First-principles data

1. reduced-density amorphous InGaZnO4 (ρ = 5.24 g cm⁻³), Zn atom (bonded to 3 O; to 4 O without the defect; 2.47 Å from the defect) at an O vacancy holding one H (charge -1; as H on metal; the missing O was bonded to 2 Ga and 2 Zn; nearest metals Ga at 1.8 Å, Zn at 2.5 Å, Ga at 2.9 Å, In at 3.3 Å and Zn at 3.5 Å): LAK on r2SCAN geometries (remark: such values missed their lab check; a learned potential made the glass; it may ionize in a larger cell; metals trap two of the electrons, and in HSE06 such forms are almost never as stable as charge +1; includes a lasting rearrangement of the glass) ⁶⁷Zn quadrupole coupling C_Q (eQV_zz/h) 53.4 MHz